formula & space group & theory & atomic volume [Å³/atom] \\
\hline
Fe9Se2S6 & I4/mmm & PBEsol & 13.9 \\